α-quartz silicon(IV) oxide, Ga dopant on a Si site paired with a P dopant on a Si site, charge +1, spin 1/2, about C1 symmetry, nucleus: Si with 4 O at 1.60 to 1.64 Å, 3.87 Å from the atom with the most spin by HSE06 (remark: HSE06, which gave the structure, may spread the hole too far; the isotropic part lacks core polarization) -> ²⁹Si isotropic hyperfine coupling constant 3.69 MHz, ²⁹Si anisotropic HFCC A_aniso (A∥ = A_iso + 2A_aniso) -0.52 MHz
SiO2 on Si(001) under 1.5% biaxial tension, O atom (bonded to 2 Si at 1.60 to 1.62 Å with an angle of 149°; 4.3 Å from the defect's centre; 4.2 Å into the amorphous SiO2 from the other interface) at interstitial H (charge -1; 5.3 Å into the amorphous SiO2 from the interface) in a stack by PBEsol ΔSCF on HSE06 geometries (remark: atoms' shifts narrowly missed their lab check; one small model of the interface) -> O 1s binding energy shift with respect to the same atom without the defect -0.49 eV, initial-state component of the O 1s CLS vs. the same atom in the defect-free cell -0.50 eV, final-state component of the O 1s CLS vs. the same atom in the defect-free cell 0.01 eV
CH3CH2OH(a) → CH3CHOH(a) + H(a) on Ru(0001) precovered with 1.3 2,3-dimethylbutadiene/nm², 1.59 nm² cell, dmbd: 2,3-dimethylbutadiene by optB88-vdW//rev-vdW-DF2 (remark: the same calculation in rev-vdW-DF2 missed its lab check on clean surfaces' barriers) -> forward activation barrier from the adsorbed reactant 0.84 eV, reverse activation barrier from the separately adsorbed products 0.84 eV
CF3C(O)CCOH on Rh(100) by r2SCAN+rVV10//rev-vdW-DF2 (remark: the same calculation in rev-vdW-DF2 missed its lab check) -> adsorption energy, with more negative values meaning stronger binding -5.16 eV, E_f (vs. H2O(g), CH4(g), HF(g), H2(g)) 5.96 eV
4H-SiC (P63mc) with Pb on 1.56% of the Si sites (7.6×10²⁰ cm⁻³), periodic array of neutral dopants, site beside 4 C (hexagonal), at the undoped r2SCAN lattice, site symmetry 3m, no spin-orbit coupling by LAK on r2SCAN geometries (remark: not checked against measurements; another form is close in energy, and other methods may prefer it) -> computed minimum filled-to-empty band gap E_gap of the doped material across the Brillouin-zone sampling points 2.949 eV
monoclinic hafnium dioxide, F dopant on an O site paired with an In dopant on a Hf site, charge -1, spin 1/2, on the O site with 3 Hf at a mean 2.08 Å, about C1 symmetry, nucleus: In with 6 O at 2.16 to 2.41 Å and 1 F at 2.28 Å, part of the defect and with the most spin by DD-PBE0 on HSE06 geometries (remark: this charge is never the stable one) -> Voronoi atomic spin population ρ 0.408 electrons
Al3Zr4 (No. 191), C interstitial paired with the Al vacancy, in a hole beside the vacant site by r²SCAN (remark: not checked against measurements) -> formation energy relative to that of off-center C on Al's site -0.14 eV, formation energy relative to the most stable C site in the extreme Zr-rich limit, where a native defect has zero formation energy 0.56 eV, formation energy relative to the most stable C site in the extreme Al-rich limit, where a native defect has zero formation energy 2.34 eV, ΔEf relative to the most stable C site (midpoint chemical potentials) 1.45 eV
atomic N adsorbed on Mo(110) precovered with 1.8 CH2CHCHCH2 per nm², 1.12 nm² cell by rev-vdW-DF2 (remark: this method missed its lab check on clean surfaces; the layer has a lower arrangement that the search missed) -> ΔE_form (ref. NH3(g) and H2(g)) -1.08 eV, weakening of adsorption relative to the clean surface (positive if weaker) -0.13 eV
gas-phase formation of SiBr3OOH and HBr from SiBr4 and H2O2 by protonolysis by PW6B95-D3(BJ)//ωB97X-D3(BJ) -> H(products) − H(reactants) at 298 K -7.4 kJ/mol
bare TiC(100), etch step CF4(g) → CF3 (near the surface, with no covalent bond to it) + F (on 1 Ti) (CF4 breaking its C-F bond), 1.21 nm² cell by transition-state theory on rev-vdW-DF2//r2SCAN+rVV10 (remark: not checked against measurements) -> common logarithm of the reaction frequency per free site in s⁻¹ at 25 °C, gas supplied at 1 Torr -20.1, common logarithm of the reaction frequency per free site in s⁻¹ at 250 °C, gas supplied at 1 Torr -9.8, common logarithm of the reaction frequency per free site in s⁻¹ at 600 °C, gas supplied at 1 Torr -4.1, log10 of the surface reaction rate constant in s⁻¹ at 25 °C, from the adsorbed state -12.5, log10 of the surface reaction rate constant in s⁻¹ at 250 °C, from the adsorbed state -1.3
amorphous In-Zn oxide (In:Zn = 2:1), Zn atom (bonded to 5 O at 1.91 to 2.36 Å), defect-free, quenched sample 8 by r²SCAN (remark: such values missed their lab check; a learned potential made the glass) -> C_Q (e²qQ/h) of ⁶⁷Zn -22.7 MHz, EFG asymmetry parameter η 0.25
O interstitial near the o-Hf0.5Zr0.5O2(100)/a-Al2O3 interface, 0.6 Å into the orthorhombic Hf0.5Zr0.5O2 from interface 1, bonded to 1 Al + 1 Hf + 1 O + 1 Zr at charge +2, bonded to 1 Al + 1 Hf + 1 Zr at charge -2 by HSE06 (remark: one site in one model; the defect moves or rebonds away from this site) -> net magnetic moment (spin only) in charge state +2 0.00 Bohr magnetons, nearest-neighbor distance of the O atom, to O, charge state +2 1.446 Å, IAO atomic charge of O for the defect in charge state +2 -0.39 e
platinum cobalt oxide delafossite, (0001) surface orientation, [11-20] transport direction, no grain boundaries, purely diffuse surface scattering by r2SCAN + a Boltzmann size-effect model (remark: not checked against measurements; its bulk resistivity comes from a calculation that missed its lab check) -> square-wire resistivity at 295 K and 5 nm linewidth 9.52 μΩ cm, square-wire resistivity at 295 K and 10 nm linewidth 6.33 μΩ cm, square-wire resistivity at 295 K and 20 nm linewidth 4.60 μΩ cm
the reaction Ti(N(CH3)2)2Cl2* + SiI3* → Ti(N(CH3)2)2Cl* + SiClI3* on Si-terminated C49-TiSi2(021) (axes a < c < b) by harmonic transition-state theory on r2SCAN+rVV10//rev-vdW-DF2 (remark: the same calculation in rev-vdW-DF2 missed its lab check on barriers; the surface itself rearranges; an adsorbate has partly split; further bonds break past the saddle) -> log10 of the forward reaction rate per site in s⁻¹ at unit coverages and 200 °C 0.1, log10 of the forward reaction rate per site in s⁻¹ at unit coverages and 300 °C 2.5, log10 of the forward reaction rate per site in s⁻¹ at unit coverages and 400 °C 4.2
carbon (C) (No. 227), substitutional N dopant paired with a substitutional S dopant, charge +2, spin 1/2, about C3v symmetry, nucleus: C with 1 N at 1.49 Å and 3 C at 1.52 to 1.56 Å, 1.49 Å from the atom with the most spin, mean of 3 alike by r2SCAN on HSE06 geometries -> Voronoi atomic spin population ρ -0.007 electrons
amorphous oxide of In and Zn in the atomic ratio 5:1, In atom (bonded to 6 O; 3.62 Å from the defect) at an O vacancy (charge +2; the missing O was bonded to 4 In; nearest metals In at 2.1 Å, In at 2.4 Å, In at 2.6 Å, In at 3.1 Å and In at 3.1 Å) by r²SCAN (remark: not checked against measurements; a learned potential made the glass; without the cell's charged background, about 0.2 eV higher per unit of positive charge; with the core hole its sign may differ) -> initial-state In 1s core-level binding energy shift relative to the In average in the defect-free film -0.21 eV, In 1s BE shift (initial state only, same atom, defective minus pristine) -0.01 eV
H_i in a-In-Y-O (In:Y = 5:1), charge +1, hydroxyl O bonded to In at 2.18 Å and Y at 2.49 and 2.83 Å, next O at 2.09 Å from H by r²SCAN (remark: a learned potential made the glass; this method's wavenumbers just missed their lab check) -> harmonic O–H stretch wavenumber 3630 1/cm, oxygen–hydrogen bond length 0.972 Å, Bader charge of H 0.57 e
alpha-aluminium oxide, Si dopant on an Al site paired with a H interstitial, net magnetization 1 μB (q = -1), 0 μB (q = -2), metastable geometry for q = -1 by HSE06 (remark: it has rearranged away from the named sites) -> transition level ε(−1/−2) measured from the VBM 6.43 eV, transition level ε(−1/−2) measured down from the CBM 1.69 eV
surface reaction Si3H8_ad → SiH3SiHSiH3_ad + H_ad on Si-terminated MoSi2(112) (tetragonal phase) in the presence of 6.5 coadsorbed Br per nm², 1.24 nm² surface supercell by optB88-vdW//rev-vdW-DF2 (remark: the same calculation in rev-vdW-DF2 missed its lab check on clean surfaces' barriers; the layer has a lower arrangement that the search missed; the surface itself rearranges; the layer rearranges into a higher form than its reference, and a lower one may exist) -> saddle-point energy with respect to the gaseous reactant 0.70 eV, transition-state destabilization relative to the clean surface, both energies referenced to the gas (positive = less stable) 0.88 eV
B diffusion along the coincidence interface of Rh(111) with N-terminated WC-type TaN(0001), matched at 16:13 surface cells, rotated by 13.9°, TaN strained by 1.5% and 1.5% by r²SCAN (remark: this method missed its lab check; an idealized interface) -> solute segregation energy from the preferred site in bulk rhodium (negative for binding) -0.24 eV
wurtzite AlN (P63mc), Zn on Al's site, charge 0, spin 1/2, about C3v symmetry, nucleus: Zn with 4 N at 1.97 to 2.23 Å, part of the defect, 2.23 Å from the atom with the most spin by r2SCAN on HSE06 geometries (remark: the isotropic part lacks core polarization) -> isotropic hyperfine coupling constant of ⁶⁷Zn -40.8 MHz, axial hyperfine parameter b(⁶⁷Zn) (where A∥ = a + 2b) 9.04 MHz
gas-phase abstraction reaction between Co(acac)2 and oxygen atoms producing Co(CH3C(O)CHC(CH2)O)(acac) plus OH, acac: acetylacetonate by PBE0-D3(BJ)//ωB97X-D3(BJ) (remark: the same calculation in ωB97M-V missed its lab check on transition metals' reaction enthalpies) -> H(products) − H(reactants) at 298 K -45.4 kJ/mol
zincblende ZnO with 41.7% Ca cation substitution, relaxed lattice parameters and positions (zero stress), one Zn28Ca20O48 SQS, no configurational averaging by LDA (remark: not checked against measurements) -> unit-cell parameter a 4.725 Å
aqueous cleavage of the Ge-H bond of GeH3-H by OH⁻ with N(CH3)4⁺, 1 M pre-complexed etchant, +3 explicit H2O, associative route by LC-ωPBE-D3(BJ)/SMD//B3LYP-D4 (remark: this method missed its lab check) -> Gibbs free energy of association of the separated reactants into the reactant complex at 25 °C 18.7 kJ/mol, Gibbs free energy of the first intermediate (adduct) relative to the separated reactants at 25 °C 104.3 kJ/mol, Gibbs free energy of the second intermediate (bond cleaved, new group on the central atom) relative to the separated reactants at 25 °C 102.8 kJ/mol, ΔGPC relative to isolated reactants (T = 25 °C) 15.4 kJ/mol